## freestanding anatase (I41/amd) TiO2 (101) slab with 6 cation layers, 2×1, bare, 1 Y for Ti and 1 interstitial H per cell (39 Å²), dopants in the cation layer just beneath the outermost one
LDA on r²SCAN+rVV10 geometries results
remark: the same calculation in r2SCAN+rVV10 missed its lab check
segregation energy from the film's middle (negative if favorable): -0.082 eV per Y